Calculated properties

| crystal | space group | case | functional | remark | formation energy [eV] |
|---|---|---|---|---|---|
| TiRh6Al5 | Cmmm | neutral Rh vacancy (next to 7 Al and 1 Ti), 36-atom cell, from the pure elements | r²SCAN-L | doubtful: it includes the strain energy of another functional's geometry | 1.69 |